Calculated properties

[r2SCAN meta-GGA] Sr5Ca4 (I4/mmm): magnetization = 0.037 T, degree of spin polarisation at the Fermi energy = -23 %
[r2SCAN meta-GGA] V7Sn (I4/mmm): net magnetization = 0.09 μB/atom
[r2SCAN meta-GGA] K5NpO6 (C2/m): ΔE(VB1–VB2) = 0.01 eV
[r2SCAN meta-GGA] Y2Ni4ZnSi3 (P-4m2): modulus of rigidity = 58.8 GPa, modulus of elasticity in tension = 155 GPa, Poisson's ratio ν = 0.32, crystal density = 6.25 g/cm³, bulk modulus = 142 GPa, universal elastic anisotropy (A_U) = 0.82
[r²SCAN+U] Co2Nb2O7 (C2/m): V_zz at the Co nucleus = 5.58 ×10²¹ V/m², quadrupole asymmetry parameter for cobalt = 0.13, absolute value of the nuclear quadrupole coupling constant of cobalt = 56.6 MHz, highest zero-field quadrupole resonance frequency of the Co nuclei = 12.1 MHz, V_zz at the Nb nucleus = 3.76 ×10²¹ V/m², quadrupole asymmetry parameter for niobium = 0.50
[r2SCAN meta-GGA] MgHfIr4Zn2 (P4/mmm): ε_2 at 3 eV excluding the intraband (Drude) term = 13, ε_2 at 5 eV excluding the intraband (Drude) term = 10
[r2SCAN meta-GGA] Sr2Cu3AlGe4 (P-4m2): bulk modulus B_0 = 78 GPa
[r2SCAN meta-GGA] Sc2AuZn3 (Pmm2): bulk modulus B_0 = 95 GPa
[HSE06 hybrid DFT] GeNbS3 (Pnma): theoretical band gap = 0.00 eV
[r2SCAN meta-GGA] CeGdAs (I4/mmm): real part ε_1 of the complex permittivity for 633 nm light = 3.0, imaginary part of the relative permittivity at 633 nm = 14
[r2SCAN meta-GGA] RuPtAl2 (Fm-3m): modulus of rigidity = 115 GPa, modulus of elasticity in tension = 294 GPa, Poisson's ratio ν = 0.28, crystal density = 10.7 g/cm³, bulk modulus = 222 GPa, universal elastic anisotropy (A_U) = 0.07
[r2SCAN meta-GGA] KBiZn4O7 (P63mc): electron effective mass = 0.12 m₀
[r2SCAN meta-GGA] Co2AuGe4 (R-3m): wavelength at the reflectance minimum = 400 nm, R at the reflectance dip = 45 %
[r2SCAN meta-GGA] KAu3Sn3 (Pmmn): Au–Sn nearest-neighbor distance = 2.77 Å, K–Au nearest-neighbor distance = 3.44 Å
[r2SCAN meta-GGA] GaAl3As4 (P-43m): ΔE(VB1–VB2) = 0.00 eV
[r2SCAN meta-GGA] Nb5Mo4Al (P4/mmm): ε_2 at 0.5 eV excluding the intraband (Drude) term = 114, ε_2 at 0.75 eV excluding the intraband (Drude) term = 79, ε_2 at 1 eV excluding the intraband (Drude) term = 56, ε_2 at 1.25 eV excluding the intraband (Drude) term = 47, ε_2 at 1.5 eV excluding the intraband (Drude) term = 40, ε_2 at 2 eV excluding the intraband (Drude) term = 32